First-principles data

Task: estimate the r²SCAN on HSE06 geometries result for Pt_Zr in monoclinic ZrO2 (space group P21/c) (charge -1, spin 1/2, about C1 symmetry, nucleus: O with 1 Pt at 1.99 Å and 2 Zr at 2.06 to 2.09 Å, 1.99 Å from the atom with the most spin) (remark: this charge is never the stable one).
Answer: quadrupole coupling eQVzz/h of ¹⁷O -5.92 MHz and net spin on the atom (in its Voronoi cell) 0.011 electrons

Task: estimate the LDA on r²SCAN+rVV10 geometries result for a free-standing (101) film of 3 cation layers cut from tetragonal (P42/nmc) HfO2 (indexed on a 3.6 × 3.6 × 5.2 Å cell, bare) (remark: not checked against measurements; it may have no barrier to the lower form; only metastable).
Answer: surface energy (mean of both faces) 1.47 J/m², energy relative to the bulk monoclinic (P21/c) phase 797.5 meV per cation and magnitude of the difference between its faces' vacuum levels 0.00 eV

Q: What does rev-vdW-DF2 give for the reaction Ru(C6H6)(chd)* → Ru(C6H6)* + chd* on Al-terminated RuAl(100) precovered with 6.2 CH3 per nm² (1.61 nm² cell, chd: 1,3-cyclohexadiene) (remark: this method missed its lab check on clean surfaces' barriers; the path may rise further; only an estimate, as no saddle converged; further bonds break past the saddle)?
A: The activation barrier from the adsorbed reactant is 4.58 eV and the energy of the transition state relative to the gas-phase reactant is 3.80 eV.

Task: estimate the ωB97M-V/SMD//B3LYP-D4 result for HF2⁻-mediated Si–N bond breaking in the Si(OH)3-NH2 cluster model of silicon nitride in water (2 additional explicit water molecules, 1 M etchant, associative mechanism) (remark: this method missed its lab check; ωB97M-V's Si-N barriers are far below those from measured etch rates).
Answer: Gibbs energy barrier at 25 °C (largest rise from the reactants or any minimum reached first) 39.4 kJ/mol, log10 of the Eyring rate per bond in s⁻¹ (25 °C, 1 mol/L of etchant) 5.9 and log10 of the second-order Eyring rate constant per bond in L mol⁻¹ s⁻¹ (25 °C, dilute limit) 5.9

Q: What does r²SCAN+rVV10 give for GaN, layered hexagonal, buckling suppressed by constraint, cation-site dopants Zn (8.33%) and Ti (8.33%) (in-plane cell vectors of the wurtzite phase's (0001) plane scaled by 0% biaxial strain, one special quasi-random Ga40Zn4Ti4N48 cell)?
A: The effective coordination number of N is 3.1 and the mean bond length of N is 1.861 Å.

Task: estimate the r²SCAN-D4/SMD//B3LYP-D4 result for Si–Si bond cleavage by aqueous NH2O⁻ at the (111)-like SiH-Si corner site of the H-terminated Si10 cage cluster (3 additional explicit water molecules, 1 M etchant, associative mechanism) (remark: this method missed its lab check).
Answer: Gibbs energy barrier at 25 °C (largest rise from the reactants or any minimum reached first) 70.0 kJ/mol and log10 of the Eyring rate per bond in s⁻¹ (25 °C, 1 mol/L of etchant) 0.5

Q: What does DFT (r2SCAN) give for the V_Ta-Zr_Ta complex in WC-type TaN (at the global minimum of its migration energy profile) (remark: a rival form or path lies close; not checked against measurements)?
A: The relaxation volume is -0.7 Å³.

Task: estimate the optB86b-vdW on r²SCAN geometries result for Pd_C in C1 Ti1 (space group Fm-3m) (Δμ_i ≤ 0 and vacancy E_f ≥ 0 as the only bounds on the rich limits, no limits from other compounds) (remark: not checked against measurements).
Answer: solution energy (Ti-rich, Pd from bulk Pd) 3.59 eV and solution energy (C-rich, Pd from bulk Pd) 4.45 eV

Task: estimate the hybrid DFT (HSE06) result for the Mg_Al-Ga_Al complex in θ-Al2O3 (space group C2/m) (charge 0, spin 1/2, on the Al site with 4 O at a mean 1.77 Å and the Al site with 6 O at a mean 1.93 Å, about C1 symmetry, nucleus: O with 3 Al at 1.77 to 1.87 Å, 2.65 Å from the atom with the most spin) (remark: HSE06, which gave the structure, may spread the hole too far).
Answer: principal ¹⁷O hyperfine value (smallest in size) -0.06 MHz, principal ¹⁷O hyperfine value (middle in size) 0.09 MHz, principal ¹⁷O hyperfine value (largest in size) -27.1 MHz and core-polarization part of the isotropic ¹⁷O hyperfine coupling 7.22 MHz

Q: What does DFT (r2SCAN) give for a Ga atom (bonded to 6 O; 2.60 Å from the defect) at interstitial H (charge +1; as a hydroxyl; nearest metals In at 2.6 Å, Ga at 2.6 Å, Ga at 2.7 Å, In at 2.9 Å and In at 2.9 Å) in a-InGaO (In:Ga = 3:1) (remark: such values missed their lab check; a learned potential made the glass)?
A: The quadrupole coupling C_Q of ⁷¹Ga is 14.5 MHz and the field-gradient asymmetry η is 0.52.

Task: estimate the DFT (r2SCAN) result for polar orthorhombic (Pca21) HfO2 with Al on 6.25% of the cation sites and W on 3.12% of the cation sites (zero stress, single Hf29Al2WO64 SQS cell, homogeneous polarization switching with polar and spacer layers interchanged) (remark: not checked against measurements).
Answer: switching barrier 20.9 meV per formula unit, energy of the reversed state relative to the start, with the dopants left in place 6.6 meV per formula unit and spontaneous polarization (half the charge switched along c) 42.2 μC/cm²

Q: What does transition-state theory with Eckart tunneling on ωB97M-V//ωB97X-D3(BJ) give for the formation of RhH(Me-amd)(SiHCl2)(CO)2 from Rh(Me-amd)(CO)2 and SiH2Cl2 by gas-phase oxidative addition (Me-amd: N,N'-dimethylacetamidinate) (remark: this method missed its lab check on rates; may be far slower at low pressure)?
A: The log10 of the reaction probability per collision (100 °C, high-pressure limit) is -10.6, the log10 of the reaction probability per collision (200 °C, high-pressure limit) is -9.6, the log10 of the reaction probability per collision (300 °C, high-pressure limit) is -9.0 and the log10 of the reaction probability per collision (400 °C, high-pressure limit) is -8.6.

Task: estimate the DFT (r2SCAN) result for an O atom (bonded to 2 Ga and 1 Zn; 2.82 Å from the defect) at an O vacancy holding two H (charge +2; as one H on metal and a hydroxyl; the missing O was bonded to 2 Ga and 1 Zn; nearest metals Ga at 1.6 Å, Zn at 2.7 Å, Ga at 2.8 Å, Ga at 2.8 Å and Ga at 3.1 Å) in amorphous In-Ga-Zn oxide (In:Ga:Zn = 1:2:1) (remark: such values missed their lab check; a learned potential made the glass).
Answer: quadrupole coupling C_Q of ¹⁷O 5.90 MHz and field-gradient asymmetry η 0.43

Task: estimate the DFT (r2SCAN) result for Ga_i migration in Si2 W1 (space group I4/mmm).
Answer: magnetic moment of Ga (in the lowest state) 0 μB, relaxation volume (in the lowest state) 21.1 Å³, shortest Ga-Si distance (in the lowest state) 2.48 Å and shortest Ga-W distance (in the lowest state) 2.60 Å

Task: estimate the harmonic transition-state theory on rev-vdW-DF2 result for the elementary step W(CO)4* + * → W(CO)3* + CO* on W(110) (remark: this method missed its lab check on barriers).
Answer: log10 of the backward rate constant in s⁻¹ (300 °C, per site at unit coverages) 3.6

Q: What does DD-r²SCAN give for H_i in cubic CaF2 (net magnetization 0 μB (q = +1), 1 μB (q = 0)) (remark: one charge is never the lowest (negative U); one vibration describes it poorly; the carrier changes its orbital on the way; from an extrapolated curve; such barriers missed their lab check, and real ones can be far lower)?
A: The Marcus capture barrier (electron capture at charge +1) is 0.27 eV.